First-principles data

Compound & Symmetry & Case & Theory & Remark & Result \\
\hline
clean Rh(111) & - & reaction MoCl5 → MoCl4* + Cl*, at a gas pressure of 10 Pa, in a 0.99 nm² simulation cell & transition-state theory on optB88-vdW//r2SCAN+rVV10 & r2SCAN+rVV10 missed its lab check on sticking probabilities; its electronic state is in doubt; r2SCAN+rVV10's magnetism here may be an artefact & activation energy for reaction out of the adsorbed state from the Arrhenius equation at 250 °C 0.15 eV; log10 of the forward rate constant from the adsorbed state (s⁻¹) at 250 °C 11.3; log10 of the reverse rate constant in s⁻¹ at 250 °C 8.7; log10 of forward reaction events per site per second at 250 °C, disregarding the reverse reaction 4.1 \\
bare W(110) & - & reaction Mo(CO)6 → Mo(CO)5* + CO* at a full inhibitor layer of butanal (bound by butanal → C4H7O* + ½ H2; 4.0 per nm²), 1.48 nm² cell & r2SCAN+rVV10 & not checked against measurements; the inhibitors move aside, over an unknown barrier & reaction energy to the adsorbed products, relative to the separated reactants -0.69 eV \\
orthorhombic Si2 Ti1 & Fddd, orthorhombic & 0.2 at.% Ti-rich, lattice parameters ordered a < b < c & r2SCAN + transition-state theory with r2SCAN vibrations & this method missed its lab check on diffusion in compounds; leaves out a mechanism that could be faster; a lower path may exist & diffusion activation energy Q in the a direction at 300 °C for net transport of entire formula units (not tracer diffusion) 3.27 eV; log10 of the mass-transport (not tracer) diffusion coefficient of whole formula units in cm²/s at 100 °C along the a axis -45.8; log10 of the mass-transport (not tracer) diffusion coefficient of whole formula units in cm²/s at 300 °C along the a axis -30.4; log10 of the mass-transport (not tracer) diffusion coefficient of whole formula units in cm²/s at 400 °C along the a axis -26.1; pre-exponential D0 of the net-transport diffusivity of entire formula units in the a direction (not a tracer diffusivity) 0.02 cm²/s; activation volume for net-transport (non-tracer) diffusion of whole formula units along the a axis 0.52 atomic volumes \\
an adlayer of PF3 on Ni/Si-terminated NiSi(111) & - & 1.16 nm² cell & r2SCAN+rVV10//rev-vdW-DF2 & not checked against measurements & integral adsorption energy per adsorbate at 0.9 nm⁻² (negative if bound) -1.15 eV; integral adsorption energy per adsorbate at 1.7 nm⁻² (negative if bound) -1.12 eV; integral adsorption energy per adsorbate at 2.6 nm⁻² (negative if bound) -1.11 eV; integral adsorption energy per adsorbate at 3.5 nm⁻² (negative if bound) -1.04 eV; integral adsorption energy per adsorbate at 4.3 nm⁻² (negative if bound) -0.94 eV; integral adsorption energy per adsorbate at 5.2 nm⁻² (negative if bound) -0.82 eV \\